Calculated properties

Crystal; Theory; Shortest C–Al bond length between adsorbate and surface [Å]; Shortest N–Al bond length between adsorbate and surface [Å]; Intra-adsorbate C–H bond length [Å]; d_max(C-C) within the adsorbate [Å]; Intra-adsorbate C–N bond length [Å]
CH3C(CH2)N adsorbed on Al-terminated NiAl(100); rev-vdW-DF2; 2.12; 1.94; 1.10; 1.50; 1.32